Computed values

Crystal	Symmetry	Method	Result
NaMg$_2$PBr$_2$	No. 164	r2SCAN+rVV10	cell volume per atom 25 Å³/atom
MgMnP$_2$S$_6$	No. 5	r2SCAN+rVV10	magnetic moment 0.0 Bohr magnetons per atom
NiMnF$_4$	No. 140	r2SCAN+U	heat of formation -2.5 eV atom⁻¹
SrPt$_3$Cu$_2$	No. 65	r²SCAN	cell volume per atom 17 Å³/atom